{"formula": "clean Ru(0001)", "case": "reaction HfCl4 → HfCl3* + Cl* at a full inhibitor layer of acetic acid (bound by AcOH → C2H3O2* + ½ H2; 7.6 per nm²), supercell area of 1.57 nm²", "xc": "r²SCAN+rVV10", "remark": "the inhibitors move aside, over an unknown barrier", "Hf–Cl distance between the reacting atoms in the transition state [Å]": 3.26, "Cl–Ru distance between the reacting atoms in the transition state [Å]": 2.47}
{"formula": "clean Cu(100)", "case": "reaction HfCl4 → HfCl3* + Cl* at a full inhibitor layer of (dimethylamino)trimethylsilane (bound by SiMe3(NMe2) → SiC5H14N* + ½ H2; 2.0 per nm²), supercell area of 1.01 nm²", "xc": "r²SCAN+rVV10", "remark": "the inhibitors move aside, over an unknown barrier", "Hf–Cl distance between the reacting atoms in the transition state [Å]": 3.53, "Cl–Cu distance between the reacting atoms in the transition state [Å]": 2.28}
{"formula": "bare C54-TiSi2(001)", "case": "reaction HfCl4 → HfCl3* + Cl* at a full inhibitor layer of 3-hexyne (bound by hexyne → C6H9* + H*; 2.6 per nm²), 1.57 nm² cell", "xc": "r²SCAN+rVV10", "remark": "an unconfirmed saddle; other bonds change too; the slab has a lower form", "Hf–Cl distance between the reacting atoms in the transition state [Å]": 3.29, "Hf–Ti distance between the reacting atoms in the transition state [Å]": 3.42, "Cl–Ti distance between the reacting atoms in the transition state [Å]": 2.48}